Computed values

- 1L SnO on a HfN(100) electrode: r²SCAN+rVV10 energy per unit area to separate the interface into unrelaxed slabs 1.095 J/m2, sheet-to-surface distance 2.969 angstrom, work function Φ of the contact 2.254 eV, vacuum level shift on adding the 2D layer 1.296 eV
- film of ErSi on AlP(110): r²SCAN with HSE06 band edges (remark: this method failed a lab check: a barrier's change between two contacts on one III–V crystal; this method failed a lab check: a barrier's change between two nitrides or other such compounds on Si or Ge; 4f levels left out) n-type Schottky barrier 0.47 eV, p-type Schottky barrier 1.79 eV
- WC(11-20) [P-6m2] on a Si2N2O(100) [Cmc21] substrate: r²SCAN+rVV10 (remark: this method failed a lab check: work of separation) ideal work of separation 2.84 J/m2
- Ba(110)/rock salt-structured ZrC(001) interface: r²SCAN+rVV10 ideal work of separation 1.15 J/m2, work of adhesion Wad (at most 2γ_metal) 0.80 J/m2, contact angle θ 0 °, separation between the metal and substrate slabs 2.78 angstrom
- film of VNi2Ga on InGaAs2(110): r2SCAN interfacial energy γ 0.81 J/m2
- amorphous HfO2 with a Co3Ga overlayer: r2SCAN (remark: a learned potential made the glass; this method failed a lab check: effective work function on HfO₂) gate electrode EWF 4.067 eV
- NiMnSb(100) [F-43m] on a NbGa3(001) [I4/mmm] substrate: r²SCAN+rVV10 ideal work of separation 2.89 J/m2, smallest cross-interface atomic separation 2.24 angstrom, work function of NiMnSb minus that of NbGa3 -0.69 eV
- film of WIr3 on diamond(111): r2SCAN interfacial energy γ 4.21 J/m2
- amorphous SiO2/largely crystalline HfO2 with an oxide layer of 50% Sc and 50% W: r²SCAN with HSE06's opening (remark: a learned potential made the glass) calculated slab band gap 4.091 eV
- Bi2Ti4O11(100) [C2/c] on a MgIn2S4(100) [Fd-3m] substrate: r²SCAN+rVV10 ideal work of separation 0.27 J/m2, smallest cross-interface atomic separation 2.17 angstrom, interfacial dipole -1.21 eV
- bilayer Ga2SeS: r²SCAN+rVV10 normal stiffness 45.4 GPa/nm, shear stiffness 11.7 GPa/nm, interlayer gap d_gap (nucleus to nucleus) 3.340 angstrom
- Ag(001)/rhombohedral trifluoride-structured AlF3(11−20) interface: r²SCAN+rVV10 with HSE06 band edges n-type Schottky barrier 1.50 eV